{"formula": "gas-phase dissociative ionization e⁻ + dmbd → CH3C(CH2)CCH2 + CH3⁺ + 2 e⁻", "case": "parent molecule: 2,3-dimethyl-1,3-butadiene", "xc": "CCSD(T)//ωB97X-D3(BJ)", "thermochemical threshold energy at 0 K [eV]": 13.73}
{"formula": "dissociative electron attachment to gas-phase ReOF3 yielding ReOF2⁻ + F", "xc": "B2GP-PLYP-D3(BJ)//ωB97X-D3(BJ)", "remark": "not checked against measurements; a ground state's spin is unsure", "thermochemical threshold energy at 0 K [eV]": 2.49}
{"formula": "appearance of Cl⁺ from gaseous IrClBr under electron impact (co-products: IrBr + 2 e⁻)", "xc": "PBE0-D3(BJ)//ωB97X-D3(BJ)", "remark": "not checked against measurements", "thermochemical threshold energy at 0 K [eV]": 16.96}
{"formula": "gas-phase dissociative ionization e⁻ + ZnCl(dmae) → ZnCl + dmae⁺ (rearranged) + 2 e⁻", "case": "dmae: 2-dimethylaminoethoxo", "xc": "B2GP-PLYP-D3(BJ)//ωB97X-D3(BJ)", "remark": "not checked against measurements", "thermochemical threshold energy at 0 K [eV]": 9.10}
{"formula": "gas-phase dissociative electron attachment e⁻ + AsH2(NHMe) → AsH2 + NHMe⁻", "xc": "CCSD(T)//ωB97X-D3(BJ)", "remark": "not checked against measurements", "thermochemical threshold energy at 0 K [eV]": 2.08}
{"formula": "the gas-phase dissociative electron attachment e⁻ + SnFCl3 → SnCl3⁻ + F", "xc": "B2GP-PLYP-D3(BJ)//ωB97X-D3(BJ)", "remark": "not checked against measurements", "thermochemical threshold energy at 0 K [eV]": 0.41}
{"formula": "dissociative ionization of gaseous GeH3(SiH3) to GeH3⁺ + SiH3 + 2e⁻ by electron impact", "xc": "B2GP-PLYP-D3(BJ)//ωB97X-D3(BJ)", "remark": "not checked against measurements", "thermochemical threshold energy at 0 K [eV]": 11.01}
{"formula": "the gas-phase dissociative electron attachment e⁻ + Ge(OH)2 → Ge(OH)⁻ + OH", "xc": "B2GP-PLYP-D3(BJ)//ωB97X-D3(BJ)", "remark": "not checked against measurements", "thermochemical threshold energy at 0 K [eV]": 3.99}
{"formula": "Mg(OH) + F⁻ channel of DEA to gaseous MgF(OH)", "xc": "B2GP-PLYP-D3(BJ)//ωB97X-D3(BJ)", "remark": "not checked against measurements", "thermochemical threshold energy at 0 K [eV]": 2.63}
{"formula": "dissociative electron attachment to gas-phase MoHCl yielding MoH⁻ + Cl", "xc": "ωB97M-V//ωB97X-D3(BJ)", "remark": "not checked against measurements; a ground state's spin is unsure", "thermochemical threshold energy at 0 K [eV]": 3.43}
{"formula": "gas-phase OH⁺ formation via e⁻ + SiCl3(OH) → SiCl3 + OH⁺ + 2e⁻", "xc": "CCSD(T)//ωB97X-D3(BJ)", "remark": "not checked against measurements", "thermochemical threshold energy at 0 K [eV]": 18.51}
{"formula": "gas-phase ionizing electron–Ir(OAc)2 collision yielding Ir(OAc) + OAc⁺ + 2e (fragment ion rearranged)", "xc": "PBE0-D3(BJ)//ωB97X-D3(BJ)", "remark": "not checked against measurements; a ground state's spin is unsure", "thermochemical threshold energy at 0 K [eV]": 12.84}